{"formula": "CH3C(CH)(CH3)NH2 on Mo(110)", "xc": "optB88-vdW//rev-vdW-DF2", "remark": "the same calculation in rev-vdW-DF2 missed its lab check", "formation energy (against CH4(g), NH3(g) and H2(g)) [eV]": 1.49}
{"formula": "cyclic adsorbate cyclo[C(CCH)CHCH(O)CHCH] on a Ru(10-11) slab", "xc": "r2SCAN+rVV10//rev-vdW-DF2", "remark": "the same calculation in rev-vdW-DF2 missed its lab check", "formation energy (against CH4(g), H2O(g) and H2(g)) [eV]": 6.60}
{"formula": "CH3CHOH(ads) on CO-precovered Rh(111) with a CO areal density of 9.9 × 10^14 cm⁻²", "case": "slab cell with a surface area of 1.01 nm²", "xc": "optB88-vdW//rev-vdW-DF2", "remark": "the same calculation in rev-vdW-DF2 missed its lab check on clean surfaces; includes a transfer of charge that depends on the cell, and is probably overstated", "formation energy (against CH4(g), H2O(g) and H2(g)) [eV]": 1.16}
{"formula": "fluorine substituting for oxygen in amorphous InGaZnO4 generated with a cooling rate of 270 K/ps", "case": "O site, originally CN = 4 with r(O–Ga) = 1.90, 2.04 Å and r(O–In) = 2.12, 2.30 Å, E_C − E_F = 0, w.r.t. ½F2 and ½O2", "xc": "DFT-r2SCAN", "remark": "a learned potential made the glass; not checked against measurements; one site in one model; in a larger cell the conduction band may take its electrons", "formation energy (charge -1) [eV]": 1.16}
{"formula": "IrO(CH2CHCHCH2) on Ir(211)", "xc": "rev-vdW-DF2", "remark": "this method missed its lab check", "formation energy (against Ir(s), CH4(g), H2O(g) and H2(g)) [eV]": 2.38}